Computed values

When V5Ru2 (C2/m) is calculated with r2SCAN, the V 3d electron count per atom (filled states) is 3.9, the centre of gravity of the occupied V 3d states with respect to the Fermi energy is -1.99 eV, the Ru 4d electron count per atom (filled states) is 7.3 and the centre of gravity of the occupied Ru 4d states with respect to the Fermi energy is -3.41 eV.

We ran r2SCAN on Lu3Ru2Cu (P4/mmm) and found that its Cu 3d electron count per atom (filled states) is 9.7 and its centre of gravity of the occupied Cu 3d states with respect to the Fermi energy is -3.36 eV.

When Sr2Pd3AgGe4 (P-4m2) is calculated with r2SCAN, the Ge 4p electron count per atom (filled states) is 3.1 and the centre of gravity of the occupied Ge 4p states with respect to the Fermi energy is -2.84 eV.

When Rb3AgBe2F8 (P-3m1) is calculated with r2SCAN, the Rb 4p electron count per atom (filled states) is 5.9, the occupied Rb 4p band centre relative to the VBM is -8.73 eV, the Ag 4d electron count per atom (filled states) is 10, the occupied Ag 4d band centre relative to the VBM is -0.62 eV, the F 2p electron count per atom (filled states) is 5.7 and the occupied F 2p band centre relative to the VBM is -3.25 eV.

When SrVF5 (P21/c) is calculated with r2SCAN+U, the V 3d electron count per atom (filled states) is 2.9, the occupied V 3d band centre relative to the VBM is -2.37 eV, the F 2p electron count per atom (filled states) is 5.7 and the occupied F 2p band centre relative to the VBM is -4.70 eV.

We ran r2SCAN on La2YZnS5 (Cmc21) and found that its La 5d electron count per atom (filled states) is 1.8, its La 4f electron count per atom (filled states) is 0.2, its centre of gravity of the occupied La 4f states with respect to the Fermi energy is -3.30 eV, its Y 4d electron count per atom (filled states) is 1.9, its Zn 3d electron count per atom (filled states) is 10 and its centre of gravity of the occupied Zn 3d states with respect to the Fermi energy is -8.81 eV.

We ran r2SCAN on HoTaO4 (P2/c) and found that its Ho 5d electron count per atom (filled states) is 1.1, its occupied Ho 5d band centre relative to the VBM is -2.88 eV, its Ta 5d electron count per atom (filled states) is 2.3, its occupied Ta 5d band centre relative to the VBM is -3.53 eV, its O 2p electron count per atom (filled states) is 4.9 and its occupied O 2p band centre relative to the VBM is -2.18 eV.

When LuRhPo (F-43m) is calculated with r2SCAN, the Po 6p electron count per atom (filled states) is 4.1 and the centre of gravity of the occupied Po 6p states with respect to the Fermi energy is -4.46 eV.

We ran r2SCAN+U on CaCo3Si4O12 (P1) and found that its Co 3d electron count per atom (filled states) is 7.2, its occupied Co 3d band centre relative to the VBM is -2.60 eV, its Si 3p electron count per atom (filled states) is 0.9, its occupied Si 3p band centre relative to the VBM is -5.61 eV, its O 2p electron count per atom (filled states) is 5.2 and its occupied O 2p band centre relative to the VBM is -3.85 eV.

When RbUOCl4 (C2/m) is calculated with r2SCAN+rVV10, the Rb 4p electron count per atom (filled states) is 6.0, the occupied Rb 4p band centre relative to the VBM is -9.59 eV, the U 6d electron count per atom (filled states) is 1.7, the occupied U 6d band centre relative to the VBM is -3.63 eV, the U 5f electron count per atom (filled states) is 2.6 and the occupied U 5f band centre relative to the VBM is -1.59 eV.

We ran r2SCAN on Zr5MnZn4 (P4/mmm) and found that its Zr 4d electron count per atom (filled states) is 3.4, its centre of gravity of the occupied Zr 4d states with respect to the Fermi energy is -1.84 eV, its Mn 3d electron count per atom (filled states) is 5.7, its centre of gravity of the occupied Mn 3d states with respect to the Fermi energy is -2.59 eV, its Zn 3d electron count per atom (filled states) is 9.9 and its centre of gravity of the occupied Zn 3d states with respect to the Fermi energy is -7.36 eV.

When Ca2MnIr3Ge4 (P-4m2) is calculated with r2SCAN, the Mn 3d electron count per atom (filled states) is 5.6, the centre of gravity of the occupied Mn 3d states with respect to the Fermi energy is -3.07 eV, the Ir 5d electron count per atom (filled states) is 8.2, the centre of gravity of the occupied Ir 5d states with respect to the Fermi energy is -3.03 eV, the Ge 4s electron count per atom (filled states) is 1.5 and the centre of gravity of the occupied Ge 4s states with respect to the Fermi energy is -9.37 eV.

When Ba2CuO2I (P21/m) is calculated with r2SCAN+rVV10, the Ba 5p electron count per atom (filled states) is 5.9, the occupied Ba 5p band centre relative to the VBM is -11.86 eV, the Cu 3d electron count per atom (filled states) is 9.5, the occupied Cu 3d band centre relative to the VBM is -1.38 eV, the O 2p electron count per atom (filled states) is 5.3 and the occupied O 2p band centre relative to the VBM is -2.51 eV.

We ran r2SCAN on LiPbPO4 (Pna21) and found that its Pb 6s electron count per atom (filled states) is 1.9, its occupied Pb 6s band centre relative to the VBM is -5.09 eV, its Pb 6p electron count per atom (filled states) is 0.9, its occupied Pb 6p band centre relative to the VBM is -3.20 eV, its P 3p electron count per atom (filled states) is 1.0 and its occupied P 3p band centre relative to the VBM is -4.96 eV.

When NaBa2AmO6 (Fm-3m) is calculated with r2SCAN, the O 2p electron count per atom (filled states) is 4.8 and the occupied O 2p band centre relative to the VBM is -2.52 eV.

We ran r2SCAN on Eu4N2HBr (R-3m) and found that its Eu 5d electron count per atom (filled states) is 1.2, its centre of gravity of the occupied Eu 5d states with respect to the Fermi energy is -2.74 eV, its Eu 4f electron count per atom (filled states) is 6.8, its centre of gravity of the occupied Eu 4f states with respect to the Fermi energy is -0.34 eV, its N 2p electron count per atom (filled states) is 4.0 and its centre of gravity of the occupied N 2p states with respect to the Fermi energy is -2.58 eV.

When MnFeGa (Pnma) is calculated with r2SCAN, the Ga 4p electron count per atom (filled states) is 2.7 and the centre of gravity of the occupied Ga 4p states with respect to the Fermi energy is -3.47 eV.

We ran r2SCAN on Mg8Pt2Au (C2/m) and found that its Pt 5d electron count per atom (filled states) is 9.5, its centre of gravity of the occupied Pt 5d states with respect to the Fermi energy is -3.42 eV, its Au 5d electron count per atom (filled states) is 9.8 and its centre of gravity of the occupied Au 5d states with respect to the Fermi energy is -5.22 eV.

When Cs2MgCdBi2 (P-4m2) is calculated with r2SCAN+rVV10, the Cs 5p electron count per atom (filled states) is 6.0, the occupied Cs 5p band centre relative to the VBM is -9.85 eV, the Cd 4d electron count per atom (filled states) is 10, the occupied Cd 4d band centre relative to the VBM is -8.82 eV, the Bi 6s electron count per atom (filled states) is 1.8 and the occupied Bi 6s band centre relative to the VBM is -10.43 eV.

We ran r2SCAN on Cu3MnCr8Se16 (R3m) and found that its Se 4p electron count per atom (filled states) is 4.6 and its centre of gravity of the occupied Se 4p states with respect to the Fermi energy is -3.07 eV.

When Mg2ZrCu9 (R-3m) is calculated with r2SCAN, the Zr 4d electron count per atom (filled states) is 3.2, the centre of gravity of the occupied Zr 4d states with respect to the Fermi energy is -2.34 eV, the Cu 3d electron count per atom (filled states) is 9.8 and the centre of gravity of the occupied Cu 3d states with respect to the Fermi energy is -3.25 eV.

When C9H10BF4NO2 (P-1) is calculated with r2SCAN+rVV10, the O 2p electron count per atom (filled states) is 4.7, the occupied O 2p band centre relative to the VBM is -4.03 eV, the N 2p electron count per atom (filled states) is 3.9, the occupied N 2p band centre relative to the VBM is -7.92 eV, the F 2p electron count per atom (filled states) is 5.6 and the occupied F 2p band centre relative to the VBM is -4.64 eV.

We ran r2SCAN+rVV10 on C13H13Cl3N2OPt (P-1) and found that its N 2p electron count per atom (filled states) is 3.4, its occupied N 2p band centre relative to the VBM is -5.45 eV, its H 1s electron count per atom (filled states) is 0.7, its occupied H 1s band centre relative to the VBM is -5.45 eV, its Pt 5d electron count per atom (filled states) is 8.0 and its occupied Pt 5d band centre relative to the VBM is -3.43 eV.

When Sc6Se2S3 (C2/m) is calculated with r2SCAN, the Sc 3d electron count per atom (filled states) is 2.0, the centre of gravity of the occupied Sc 3d states with respect to the Fermi energy is -2.99 eV, the Se 4p electron count per atom (filled states) is 4.7, the centre of gravity of the occupied Se 4p states with respect to the Fermi energy is -5.11 eV, the S 3p electron count per atom (filled states) is 4.7 and the centre of gravity of the occupied S 3p states with respect to the Fermi energy is -5.82 eV.